DFT results

trigonal Al1 Ge2 Mg1 Y1 [P3m1, trigonal] was studied in PBEsol, where its lowest optical phonon at the zone centre (negative if imaginary) equals 115.0 cm⁻¹.
trigonal Hf1 Pt1 Se6 Zr1 [P3m1, trigonal] (biaxially strained by -1% in the (0001) plane) was studied in optPBE-vdW, where its energy relative to the unstrained cell equals 2.240 meV/atom and its mean in-plane stress, positive in tension equals -1.402 GPa.
Within r2SCAN+D3(BJ), orthorhombic iodine trifluoride [Cmc21, orthorhombic] (pressure: 1 GPa) is found to have a volume of 16.4 Å³/atom.
rhombohedral Ca1 Co1 F6 [R-3m, rhombohedral] was studied in PBEsol (remark: doubtful), where its volume equals 11.2 Å³/atom.
Within PBEsol, hexagonal Ir3 Re1 [P63/mmc, hexagonal] (remark: doubtful) is found to have a density of states within about 0.2 eV of the Fermi level of 0.773 states/eV per atom.
Within LDA, tetragonal I1 La1 O4 Y2 [P4/mmm, tetragonal] is found to have a calculated smallest direct gap of 1.888 eV.
Within MACE-MPA-0 (machine-learned potential), B11 TiAg [P4/nmm, tetragonal] (applied [100]–[001] shear of +1.2%) is found to have a lowest optical phonon at the zone centre (negative if imaginary) of 84.71 cm⁻¹.
Within r2SCAN, trigonal Mo4 Nb1 W1 [P3m1, trigonal] is found to have a phonon-limited resistivity at 300 K of 4.9 μΩ cm.
CuPt-ordered InGaP2 was studied in GFN1-xTB (tight binding), where its volume equals 24.1 Å³/atom.
GaAl2N2As [P21] was studied in LDA (remark: doubtful), where its hole mass (harmonic mean over directions) equals 0.909 m_e.
Within PBEsol, cubic Al1 Cu1 Nb1 Ni1 [F-43m, cubic] (keeping the ZrNiCuAl lattice) (remark: doubtful: differences from other cells or methods may come from unequal k-meshes, smearings or other settings) is found to have a lowest optical phonon at the zone centre (negative if imaginary) of 114.9 cm⁻¹.
Within r2SCAN, TiPt2Ga [P63/mmc] is found to have a density of states within about 0.2 eV of the Fermi level of 0.483 states/eV per atom.